- wurtzite Al0.75Sc0.25N with Zr on 6.25% of the cation sites and compensating vacancies on 2.08% of the cation sites, (0001) film at +2% biaxial strain, one quasi-random Al32Sc12Zr3N48 cell, uniform polarization reversal through the layered hexagonal structure: HSE06 on r2SCAN+rVV10 geometries calculated Eg (at the transition state) 2.7 eV